the dissociation of AsCl⁻ into As⁻ and Cl in the gas phase was studied in ωB97M-V//ωB97X-D3(BJ) (remark: not checked against measurements), where its dissociation energy at 0 K equals 3.69 eV.
F on O's site next to S on O's site in alpha-quartz SiO2 (space group P3221) (charge -1, atom: F with 1 Si at 1.68 Å, part of the defect) was studied in r²SCAN, where its Bader charge of F (ground state) equals -0.88 e.
Ge on Hf's site in 1T-HfS2 (space group P-3m1) was studied in DD-RSH-CAM (remark: a charge may not be stable), where its emission width at 300 K (hole capture at charge -1) equals 0.36 eV.
Within a mean-field microkinetic model on r2SCAN+rVV10//rev-vdW-DF2 (worse than guessing on published processes), CoAl film growth from [Co(acac)2]–AlCl₃–H₂ thermal ALD cycles on CoAl(110) terminated by both aluminum and cobalt (doses: 10 Pa for 2 s then 100 Pa for 10 s then 100 Pa for 10 s, with 5 s purges, acac: acetylacetonate) (remark: this model missed its lab check; the model has no sink for the precursor's carbon, so any that stays limits growth; the precursor may be bound too weakly, as this method favours another spin; the slab's lower magnetic state isn't used; no growth of CoAl, with solid Al2O3 favoured; that may be false, as this functional puts deposition too far uphill) is found to have a net Al growth per cycle (100 °C) of 0.00 atoms/nm², a net Co growth per cycle (100 °C) of 0.00 atoms/nm², a net Al growth per cycle (200 °C) of 0.00 atoms/nm², a net Co growth per cycle (200 °C) of 0.00 atoms/nm², a net Al growth per cycle (300 °C) of 0.00 atoms/nm² and a net Co growth per cycle (300 °C) of 0.00 atoms/nm².
MeNH2 adsorbed on bare Si(100), with buckled dimers (p(2×2)) (undissociated, 0.85 molecules/nm²) was studied in r2SCAN+rVV10, where its deformation energy of the surface equals 0.20 eV, its deformation energy of the adsorbate equals 0.03 eV, its interaction energy of the deformed adsorbate and surface equals -2.15 eV and its nonlocal dispersion term of the adsorption energy equals -0.21 eV.
a single Au adatom on bare β-Si3N4(0001) was studied in transition-state theory on PBEsol with r2SCAN+rVV10's prefactor (remark: the same calculation in r2SCAN+rVV10 missed its lab check on barriers; the surface is metastable, as it has a lower form), where its rate per path of hopping in the easiest direction (25 °C) equals 3.7e-18 s⁻¹, its rate per path of hopping in the easiest direction (100 °C) equals 4e-12 s⁻¹, its rate per path of hopping in the easiest direction (250 °C) equals 3e-05 s⁻¹ and its rate per path of hopping in the easiest direction (400 °C) equals 0.20 s⁻¹.
Within PBE0-D3(BJ), the gas-phase reaction ZnMePh → ZnMe + Ph is found to have a Zn-C distance to the leaving ligand in the reactant of 1.921 Å, a total Wiberg-Mayer bond order to the leaving ligand of 0.51, a relaxed force constant of the bond that breaks of 239 N/m, a Bader charge on the leaving ligand in the reactant of -0.44 e and an electronic dissociation energy to unrelaxed fragments of 360 kJ/mol.
Within r2SCAN+rVV10, an m-HfO₂ (1̄11) slab in vacuum (P21/c, 3 cation layers) (F substituted for O at 2 F per O, 4 O replaced per 44 Å² on each face) (remark: not checked against measurements) is found to have a mean bond length of F bound to 3 cations (inside the film) of 2.30 Å and a mean Bader charge of F bound to 3 cations (inside the film) of -0.80 e.
Within ωB97M-V//ωB97X-D3(BJ), the gas-phase ion-pair formation e⁻ + HfCl3(StBu) → HfCl2(StBu)⁺ (rearranged) + Cl⁻ + e⁻ (remark: not checked against measurements) is found to have a thermochemical threshold energy at 0 K of 8.09 eV.
the reaction Si2H6* → SiH3SiH2* + H* on Si-terminated C54-TiSi2(111) precovered with 4.4 CH3CH(CH3)O per nm² (1.36 nm² cell) was studied in r2SCAN+rVV10//rev-vdW-DF2 (remark: the same calculation in rev-vdW-DF2 missed its lab check on clean surfaces' barriers; the layer has a lower arrangement that the search missed; the surface itself rearranges; counts from the reactant's rearranged layer; the top may be too high, as its layer is in a higher form than the reactant's; the search may have missed a lower arrangement of the layer; the barrier may be far too high, as the top wasn't joined to the reactant; no saddle, as the path falls straight to the products; further bonds break past the saddle), where its energy of the proposed path's top relative to the gas-phase reactant equals 0.60 eV.
gaseous Mo(NtBu)2Cl (name: bis(tert-butylimido)chloromolybdenum) was studied in ωB97X-D3(BJ), where its Hirshfeld charge on the Mo atom equals 0.64 e, its Hirshfeld charge on each tert-butylimido ligand equals -0.18 e, its Hirshfeld charge on the Cl atom equals -0.28 e, its Hirshfeld spin population on the Mo atom equals 1.01, its Hirshfeld spin population on each tert-butylimido ligand equals -0.02 and its Hirshfeld spin population on the Cl atom equals 0.02.
Within r2SCAN+rVV10, the reaction C6H13S* → C6H13* + S* at a full inhibitor layer of hexanethiol (bound by HexSH → C6H13S* + ½ H2; 5.7 per nm²) on Ru (0001), bare (A = 1.57 nm² per cell) (remark: this method missed its lab check on layers' densities and losses; the products may lie far above their lowest places) is found to have a reaction energy (to the adsorbed products) of 0.45 eV.
The initial uptake of triethylaluminium after the inhibitor (dimethylamino)trimethylsilane (100 Pa; a layer with a one-molecule gap in each cell wherever it stays) on bare Cu(111) surface relative to amorphous SiO₂ with 4.1 OH nm⁻² (under 10 Pa of precursor) was studied in transition-state theory on rev-vdW-DF2//r2SCAN+rVV10 (no better than guessing on published processes) (remark: this method missed its lab check on sticking probabilities; first steps on ideal surfaces, not a film's selectivity; one patch of a glass that a learned potential made; the limits are for a further step that takes 1 s or no time; the slab has a lower form; this approach missed its lab check on selectivity; uptake on Cu(111) may be too high; uptake on SiO2 may be too high), where its lower limit of log10 of the uptake rate on Cu(111) over that on SiO2 (150 °C) equals 1.1, its lower limit of log10 of the uptake rate on Cu(111) over that on SiO2 (250 °C) equals 1.1, its upper limit of log10 of the uptake rate on Cu(111) over that on SiO2 (150 °C) equals 4.0 and its upper limit of log10 of the uptake rate on Cu(111) over that on SiO2 (250 °C) equals 4.5.
Within HSE06 on r2SCAN geometries, an O atom (bonded to 3 In and 1 Zn; 2.63 Å from the defect) at an O vacancy holding one H (charge -1; as H on metal; the missing O was bonded to 1 In, 1 Ga and 1 Zn; nearest metals Zn at 1.6 Å, In at 2.0 Å, Ga at 2.5 Å, Zn at 3.1 Å and Zn at 3.5 Å) in amorphous InGaZnO₄ generated with a cooling rate of 270 K/ps (remark: such values missed their lab check; a learned potential made the glass; it may ionize in a larger cell; metals trap two of the electrons, and in HSE06 such forms are almost never as stable as charge +1; includes a lasting rearrangement of the glass) is found to have a quadrupole coupling C_Q of ¹⁷O of 2.43 MHz.
gaseous Y(NH2)⁺ (doublet, cation of: amidoyttrium) was studied in ωB97X-D3(BJ), where its harmonic wavenumber (mode 1 of 6 in ascending order) equals 388 cm-1, its harmonic wavenumber (mode 2 of 6 in ascending order) equals 615 cm-1, its harmonic wavenumber (mode 3 of 6 in ascending order) equals 676 cm-1, its harmonic wavenumber (mode 4 of 6 in ascending order) equals 1537 cm-1, its harmonic wavenumber (mode 5 of 6 in ascending order) equals 3516 cm-1 and its harmonic wavenumber (mode 6 of 6 in ascending order) equals 3597 cm-1.
Within r2SCAN on r2SCAN+rVV10 geometries, a surface Rh atom (bonded to 9 Rh, and to N of the adsorbate; 0.2 Å above the adsorbate-free surface's top heavy atom) beside intact adsorbed NF3 on bare (111)-oriented rhodium surface (surface coverage 1.01 nm⁻²) (remark: at best metastable, as a reacted form is lower) is found to have a Bader charge of Rh (ground state) of 0.09 e and a Bader charge of Rh (with the core hole, counting its charge) of -0.03 e.
Within r2SCAN ΔSCF, an O atom (bonded to 1 Al at 1.88 Å and 3 Mo at 2.06 to 2.17 Å; 1.2 Å outside the electrode's outer plane) in a stack of amorphous Al2O3 between Mo(110) electrodes with 6.2 more O per nm² (remark: atoms' shifts narrowly missed their lab check; one small model of the interface; the stack has a lower, rebuilt form; the shift's zero is unsure by a few tenths of an eV) is found to have a core-level O 1s binding-energy shift (relative to the mean line 3 to 5.5 Å from the metal in the amorphous Al2O3) of -1.04 eV.
Within scalar-relativistic r2SCAN, the Cu + Ir system (two neutral atoms in free space) (lowest-energy electronic solution found) is found to have an energy of the next electron configuration found above the lowest (0.6 Å apart) of 0.79 eV, an energy of the next electron configuration found above the lowest (0.7 Å apart) of 0.48 eV, an energy of the next electron configuration found above the lowest (0.8 Å apart) of 0.38 eV, an energy of the next electron configuration found above the lowest (0.9 Å apart) of 0.34 eV, an energy of the next electron configuration found above the lowest (1 Å apart) of 0.37 eV and an energy of the next electron configuration found above the lowest (1.1 Å apart) of 0.45 eV.
the aqueous cleavage of the In-O bond of In(OH)2(H2O)-OZn(OH)(H2O)2 (a cluster model of an oxide of In, Ga, Zn or Sn, such as IGZO or ITO) by H3PO4 (3 further explicit waters, etchant at 1 mol/L, a path on which the metal first binds the new group) was studied in r2SCAN-D4/SMD//B3LYP-D4 (remark: this method missed its lab check; the metal has fewer neighbors than in many solids, so may react far more easily than its film; the metal may hold too few waters; ωB97M-V's barriers on metals are below measured ones; forms with a further bridge, which can be much lower, were left out), where its Gibbs energy barrier at 25 °C (largest rise from the reactants or any minimum reached first) equals 27.0 kJ/mol and its log10 of the Eyring rate per bond in s⁻¹ (25 °C, 1 mol/L of etchant) equals 8.1.
one hafnium atom on a free-standing graphene sheet with a single carbon vacancy (transition-state structure for through-plane migration across the sheet) was studied in r2SCAN+rVV10, where its distance from the sheet's mid-plane equals 0.41 Å, its Bader charge of Hf equals 2.10 e, its Hirshfeld moment of Hf equals 0.00 μB, its net spin moment equals 0 μB, its shortest Hf-C distance equals 1.95 Å and its deformation energy of the sheet equals 4.90 eV.
Within CCSD(T)//ωB97X-D3(BJ), the gas-phase ion-pair formation e⁻ + Rh(C4H6) → Rh⁻ + 1,3-C4H6⁺ + e⁻ (ligand: butadiene) (remark: not checked against measurements; some of this molecule's thresholds have a large triples correction; an atom's spin-orbit lowering may be too small) is found to have a thermochemical threshold energy at 0 K of 10.05 eV.
the gas-phase reaction Rh(MeCp)(chd) → Rh(cyclo[CH2CHCHCHCHCH]) + MeCpH (MeCpH: 1-methylcyclopentadiene, chd: 1,3-cyclohexadiene) was studied in PBE0-D3(BJ), where its magnitude of the transition state's imaginary frequency equals 1507 cm-1, its C-H distance in the transition state (breaking bond) equals 1.376 Å, its Rh-C distance in the transition state (breaking bond) equals 2.825 Å and its C-H distance in the transition state (forming bond) equals 1.40 Å.
the Rb + Pd system (two neutral atoms in free space) (lowest state found, E_int/Vnn, with Vnn the nuclear repulsion energy) was studied in scalar-relativistic r2SCAN (remark: not checked against measurements), where its screening function (0.7 Å apart) equals 0.0240, its screening function (0.8 Å apart) equals 0.0168, its screening function (0.9 Å apart) equals 0.0115, its screening function (1 Å apart) equals 0.00779, its screening function (1.1 Å apart) equals 0.00532 and its screening function (1.2 Å apart) equals 0.00365.
Within rev-vdW-DF2 on r2SCAN+rVV10 geometries, the reaction Si-Si + H2O → Si-OH + H-Si of one molecule with one Si-Si bond in amorphous Si₄₄O₆₆ cell representing SiOₓ at x = 1.5 (at a 2.31 Å bond chosen as representative, where the Si under attack is bound to 1 O and 3 Si and the departing Si to 3 O and 1 Si, the latter's back bonds at 105°, 111° and 116° to the bond) (remark: the same calculation in r2SCAN+rVV10 missed its lab check on reaction energies; the glass is a bond-switching model) is found to have a reaction energy (from the free gas and the empty glass, negative if favourable) of -0.21 eV.
Mo on Ti's site in amorphous Ti42Si8N50 (mean over sites) was studied in RPBE on r2SCAN geometries (remark: not checked against measurements; a learned potential made the glass; other atoms move most in some hops; sites were chosen for an easy hop of the host's atom), where its activation energy of the vacancy hop relative to Ti's own (barrier difference less binding) equals 0.38 eV.
Within r2SCAN on r2SCAN+rVV10 geometries, a C atom (in C7H10Pt; bonded to H, 2 C and Pt) of reacted Pt(MeCp)Me3 (split into C7H10Pt (on Co) and 2 × CH3 (on Co)) on bare (0001)-oriented cobalt surface (surface coverage 1.19 nm⁻²) (remark: other products may be lower) is found to have a Bader charge of C (ground state) of -0.13 e, a Bader charge of C (with the core hole, counting its charge) of -1.17 e and an adsorbate's gain of Bader electrons with the core hole (which overstates the charge transfer) of 0.86.
The reaction O-H* + Hf(NO3)4 → O-Hf(NO3)3* + HNO3 on amorphous Al2O3 with 7.2 OH per nm² (1.11 nm² cell) was studied in rev-vdW-DF2//r2SCAN+rVV10 (remark: not checked against measurements; one patch of a glass that a learned potential made; other bonds change too; the slab has a lower form), where its reaction energy (from the separated reactants to the adsorbed products) equals -1.12 eV, its reaction energy (from the separated reactants to the separated products) equals -0.58 eV and its desorption energy of the gaseous product equals 0.54 eV.
the transition state for the gas-phase silylation reaction SiCl₄ + Si₂H₆ → SiH₃SiCl₃ + SiH₃Cl (via the spin-singlet route) was studied in ωB97X-D3(BJ), where its Si-Cl distance (breaking bond) equals 2.31 Å, its Si-Cl Mayer bond order (breaking bond) equals 0.69, its Si-Si distance (breaking bond) equals 2.51 Å, its Si-Si Mayer bond order (breaking bond) equals 0.53, its Si-Si distance (forming bond) equals 2.53 Å and its Si-Si Mayer bond order (forming bond) equals 0.56.
The reaction Hf(NEtMe)4 → Hf(NEtMe)3* + NEtMe* (dissociative adsorption) on bare Ge(100), with buckled dimers (p(2×2)) (1.28 nm² cell) was studied in HSE06-D3(BJ)//r2SCAN+rVV10 (remark: not checked against measurements), where its adsorption energy before reaction (negative if bound) equals -2.87 eV, its reaction energy (from the separated reactants to the product) equals -2.39 eV and its reaction energy (from the separated reactants to the product, at the best site found) equals -3.12 eV.
Within rev-vdW-DF2, the reaction AlI* + H* → Al* + HI* on Mo(111) (remark: this method puts whole depositions too far uphill) is found to have a reaction energy (each species adsorbed separately) of 1.73 eV.
Vacancy-mediated W diffusion in hafnium mononitride (space group Fm3̄m, no. 225) (substitutional on the Hf site, paired with V_Hf) was studied in HSE06 on r2SCAN geometries (remark: not checked against measurements; a hybrid on so coarse a k-mesh is unreliable in a metal; activation energies built on it missed their lab check), where its migration barrier (in all three dimensions) equals 4.47 eV and its top of the highest hop in which the guest moves (above the lowest guest-vacancy pair) equals 4.47 eV.
Within ωB97M-V//PBE0-D3(BJ), the gas-phase reaction Ru(allyl)2(cod) → Ru(allyl)2 + cod (cod: 1,5-cyclooctadiene) (remark: not checked against measurements; unsure, as CCSD(T) disagrees; a ground state's spin is unsure) is found to have a bond dissociation enthalpy at 298 K of 230.5 kJ/mol, a Gibbs energy of reaction at 298 K and 1 bar of 160 kJ/mol, a Gibbs energy of reaction at 500 K and 1 bar of 114 kJ/mol and a Gibbs energy of reaction at 700 K and 1 bar of 68 kJ/mol.